A surface Ga atom (bonded to 3 N, and to O of the adsorbate; level with the adsorbate-free surface's top heavy atom) beside the adsorbed product of the step MoO2Cl2 → MoO2Cl* + Cl* on bare (10-10) face of GaN (surface coverage 1.01 nm⁻²) was studied in r2SCAN+rVV10 (remark: the product may have lower forms), where its shortest Ga–N bond length equals 1.82 Å, its max. Ga-N bond distance equals 1.98 Å and its r(Ga_surf–O_ads) equals 1.96 Å.